{"formula": "clean TiN(100)", "case": "reaction SiPh(OMe)3 → SiPh(OMe)2* + OMe* (SiPh(OMe)3 = trimethoxy(phenyl)silane), 1.16 nm² supercell, gas pressure 10 Pa", "xc": "transition-state theory on r2SCAN+rVV10", "remark": "this method missed its lab check on sticking probabilities; crowded by its periodic images; the product can fall back, so it assumes a further step that takes 1 s", "log10 of the net rate per site in s⁻¹ at 150 °C, for this reaction in the absence of competing ones": -3.9, "log10 of the net rate per site in s⁻¹ at 250 °C, for this reaction in the absence of competing ones": -2.7, "log10 of the net rate per site in s⁻¹ at 350 °C, for this reaction in the absence of competing ones": -2.0, "log10 of the net rate per site in s⁻¹ at 450 °C, for this reaction in the absence of competing ones": -3.1}
{"formula": "bare Mo(110) slab", "case": "reaction MoCl5 → MoCl4* + Cl* at a full inhibitor layer of diethyl sulfide (bound by Et2S → C2H5S* + C2H5*; 2.6 per nm²), less one molecule per cell,, 1.54 nm² supercell, gas pressure 10 Pa", "xc": "transition-state theory on optB88-vdW//r2SCAN+rVV10", "remark": "not checked against measurements; an unconfirmed saddle; its electronic state is in doubt; the inhibitors move aside, over an unknown barrier; the product can fall back, so it assumes a further step that takes 1 s; the reference layer relaxed to a lower form; with estimated vibrations", "log10 of the net rate per site in s⁻¹ at 250 °C, for this reaction in the absence of competing ones": -0.7, "log10 of the net rate per site in s⁻¹ at 400 °C, for this reaction in the absence of competing ones": -0.5, "log10 of the net rate per site in s⁻¹ at 550 °C, for this reaction in the absence of competing ones": -0.4}
{"formula": "hydroxylated monoclinic ZrO2(-111), with 4.5 bridging OH per nm²", "case": "reaction [C2H3O2]* + Hf(NMe2)4 → NMe2* + [C2H3O2]Hf(NMe2)3* (Hf(NMe2)4 = tetrakis(dimethylamido)hafnium) at a full inhibitor layer of acetic acid (bound by AcOH + OH* → C2H3O2* + H2O; 4.5 per nm²), less one molecule per cell,, 1.33 nm² cell, gas at 10 Pa", "xc": "transition-state theory on optB88-vdW//r2SCAN+rVV10", "remark": "not checked against measurements; an unconfirmed saddle; in the adsorbed product the ligand only bridges to the surface; the product can fall back, so it assumes a further step that takes 1 s; with estimated vibrations", "log10 of the net rate per site in s⁻¹ at 150 °C, for this reaction in the absence of competing ones": -14.0, "log10 of the net rate per site in s⁻¹ at 250 °C, for this reaction in the absence of competing ones": -15.4, "log10 of the net rate per site in s⁻¹ at 350 °C, for this reaction in the absence of competing ones": -16.4}
{"formula": "amorphous SiO2 with 4.1 OH/nm²", "case": "reaction O-[C4H12NSi]* + Ru(EtCp)(dmpd) → O-Ru(EtCp)* + [C4H12NSi]dmpd (Ru(EtCp)(dmpd) = (2,4-dimethylpentadienyl)(ethylcyclopentadienyl)ruthenium) at a full inhibitor layer of bis(dimethylamino)dimethylsilane (bound by SiMe2(NMe2)2 + H* → SiC4H12N* + C2H7N; 2.1 per nm²), 1.45 nm² supercell, gas pressure 10 Pa", "xc": "transition-state theory on optB88-vdW//r2SCAN+rVV10", "remark": "not checked against measurements; from a constrained structure, not a true saddle; one patch of a glass that a learned potential made; the final products' energy is unknown; the slab has a lower form; with estimated vibrations", "log10 of the net rate per site in s⁻¹ at 150 °C, for this reaction in the absence of competing ones": -36.6, "log10 of the net rate per site in s⁻¹ at 250 °C, for this reaction in the absence of competing ones": -29.9, "log10 of the net rate per site in s⁻¹ at 350 °C, for this reaction in the absence of competing ones": -25.3}
{"formula": "beta-Si3N4 (0001) with 6.0 OH and 6.0 NH groups per nm²", "case": "reaction Ru(cymene)(chd) → Ru(cymene)* + chd (Ru(cymene)(chd) = (1,3-cyclohexadiene)(p-cymene)ruthenium), 1.50 nm² supercell, gas pressure 10 Pa", "xc": "transition-state theory on HSE06-D3(BJ)//r2SCAN+rVV10", "remark": "r2SCAN+rVV10 missed its lab check on sticking probabilities; a lower path may exist; from a constrained structure, not a true saddle; the slab has a lower form; with estimated vibrations", "log10 of the net rate per site in s⁻¹ at 150 °C, for this reaction in the absence of competing ones": -29.9, "log10 of the net rate per site in s⁻¹ at 250 °C, for this reaction in the absence of competing ones": -24.5, "log10 of the net rate per site in s⁻¹ at 350 °C, for this reaction in the absence of competing ones": -20.8, "log10 of the net rate per site in s⁻¹ at 450 °C, for this reaction in the absence of competing ones": -18.2}
{"formula": "amorphous Al2O3 with 7.2 OH per nm²", "case": "reaction O-[C3H9Si]* + MoO2Br2 → O-MoO2Br* + [C3H9Si]Br at a full inhibitor layer of (dimethylamino)trimethylsilane (bound by SiMe3(NMe2) + H* → SiC3H9* + C2H7N; 2.7 per nm²), less one molecule per cell,, 1.11 nm² cell, gas at 10 Pa", "xc": "transition-state theory on HSE06-D3(BJ)//r2SCAN+rVV10", "remark": "not checked against measurements; one patch of a glass that a learned potential made; the slab has a lower form; with estimated vibrations", "log10 of the net rate per site in s⁻¹ at 250 °C, for this reaction in the absence of competing ones": -2.7, "log10 of the net rate per site in s⁻¹ at 400 °C, for this reaction in the absence of competing ones": -0.5, "log10 of the net rate per site in s⁻¹ at 550 °C, for this reaction in the absence of competing ones": -0.4}
{"formula": "bare Cu(111)", "case": "reaction SiH2I2 → SiH2I* + I* at a full inhibitor layer of butanethiol (bound by BuSH → C4H9S* + ½ H2; 6.1 per nm²), less one molecule per cell,, 1.48 nm² cell, gas at 10 Pa", "xc": "transition-state theory on rev-vdW-DF2//r2SCAN+rVV10", "remark": "not checked against measurements; the product can fall back, so it assumes a further step that takes 1 s; with estimated vibrations", "log10 of the net rate per site in s⁻¹ at 250 °C, for this reaction in the absence of competing ones": -10.2, "log10 of the net rate per site in s⁻¹ at 400 °C, for this reaction in the absence of competing ones": -10.6, "log10 of the net rate per site in s⁻¹ at 550 °C, for this reaction in the absence of competing ones": -10.9}
{"formula": "bare Co(0001)", "case": "reaction Hf(NMe2)4 → C8H23HfN4* + H* (by C-H scission; Hf(NMe2)4 = tetrakis(dimethylamido)hafnium) at a full inhibitor layer of aniline (bound by aniline → C6H6N* + ½ H2; 2.0 per nm²), 1.47 nm² cell, gas at 10 Pa", "xc": "transition-state theory on r2SCAN+rVV10", "remark": "not checked against measurements; an unconfirmed saddle; assumes that the H is carried off; the inhibitors move aside, over an unknown barrier; with estimated vibrations", "log10 of the net rate per site in s⁻¹ at 150 °C, for this reaction in the absence of competing ones": -2.5, "log10 of the net rate per site in s⁻¹ at 250 °C, for this reaction in the absence of competing ones": -3.1, "log10 of the net rate per site in s⁻¹ at 350 °C, for this reaction in the absence of competing ones": -3.5}